Computed values

Q: What does r2SCAN give for the Al_Mo-C_i pair in Mo [Im3̄m] (108-site supercell, 3.53 Å apart, sharing 2 host neighbours, C beside 6 Mo)?
A: The change in total relaxation volume on association of the two defects is 0.0 Å3, the greatest distance moved by a host atom is 0.38 Å, the Al Bader charge is 1.04 e, the shortest Al-Mo interatomic distance is 2.75 Å, the distance of the aluminum atom from its nominal lattice position is 0.01 Å and the C Bader charge is -1.49 e.

Q: What does r2SCAN give for the Si-Si pair (Si on Cu's site) in Cu [Fm-3m] (108-site supercell, 3.66 Å apart, on lattice sites 3.57 Å apart, sharing 4 host neighbours)?
A: The change in total relaxation volume on association of the two defects is 0.0 Å3, the greatest distance moved by a host atom is 0.02 Å, the Si Bader charge is 0.10 e, the shortest Si-Cu interatomic distance is 2.50 Å and the distance of the silicon atom from its nominal lattice position is 0.04 Å.

Q: What does r2SCAN give for the N_i-O_i defect pair in CuAl₂ [I4/mcm] (θ phase structure, 96-site supercell, 2.65 Å apart, sharing 2 host neighbours, N beside 4 Al, O beside 4 Al)?
A: The change in total relaxation volume on association of the two defects is -0.3 Å3, the greatest distance moved by a host atom is 0.22 Å, the N Bader charge is -2.37 e, the shortest N-Al interatomic distance is 1.87 Å, the O Bader charge is -1.80 e and the shortest O-Al interatomic distance is 1.85 Å.

Task: estimate the r2SCAN result for the Ru_Al-H_i pair in Al [Fm3̄m] (108-site supercell, 4.41 Å apart, sharing 1 host neighbour, H beside 4 Al).
Answer: change in total relaxation volume on association of the two defects 0.0 Å3, greatest distance moved by a host atom 0.17 Å, Ru Bader charge -3.24 e, shortest Ru-Al interatomic distance 2.71 Å, distance of the ruthenium atom from its nominal lattice position 0.06 Å and H Bader charge -1.16 e

Task: estimate the r2SCAN result for the N–N interstitial–interstitial complex in Ir [Fm3̄m] (108-site supercell, 2.71 Å apart, sharing 1 host neighbour, each N beside 4 Ir).
Answer: change in total relaxation volume on association of the two defects 0.2 Å3, greatest distance moved by a host atom 0.35 Å, N Bader charge -0.85 e and shortest N-Ir interatomic distance 1.90 Å

Q: What does r2SCAN give for the Al–Al solute pair (both atoms on Rh lattice sites) in Rh [Fm3̄m] (108-site supercell, 4.66 Å apart, on lattice sites 4.66 Å apart, sharing 2 host neighbours)?
A: The change in total relaxation volume on association of the two defects is 0.0 Å3, the greatest distance moved by a host atom is 0.02 Å, the Al Bader charge is 2.06 e, the shortest Al-Rh interatomic distance is 2.67 Å and the distance of the aluminum atom from its nominal lattice position is 0.00 Å.

Q: What does r2SCAN give for the In-Pt complex formed by replacing two Ag atoms with one In and one Pt in Ag [Fm3̄m] (108-site supercell, 2.78 Å apart, on lattice sites 2.90 Å apart, sharing 4 host neighbours)?
A: The change in total relaxation volume on association of the two defects is 0.3 Å3, the greatest distance moved by a host atom is 0.05 Å, the In Bader charge is 0.55 e, the shortest In-Ag interatomic distance is 2.91 Å, the distance of the indium atom from its nominal lattice position is 0.09 Å and the Pt Bader charge is -0.59 e.

Q: What does r2SCAN give for the H-H pair (interstitial H) in Ru [P63/mmc] (96-site supercell, 2.71 Å apart, sharing 2 host neighbours, each H beside 6 Ru)?
A: The change in total relaxation volume on association of the two defects is -0.1 Å3, the greatest distance moved by a host atom is 0.06 Å, the H Bader charge is -0.20 e and the shortest H-Ru interatomic distance is 1.93 Å.